First-principles data

CdInAlO4 (R3m, #160) by DFT-PBEsol (remark: doubtful: the differences between the cells may be largely numerical noise or rounding) -> orientationally averaged effective hole mass (harmonic average) 2.600 mₑ
SbGaSe2Te (R3m, #160) by DFT (LDA) -> Fermi-level density of states 0.134 states/eV per atom
wolframite-type scandium tantalate, +3% uniaxial strain along [001] by DFT-PBE (remark: doubtful) -> CBM effective mass 1.82 mₑ
ScVH2 (Pmmm) by PET-OMat-S (machine-learned potential) -> volume 10.4 Å3/atom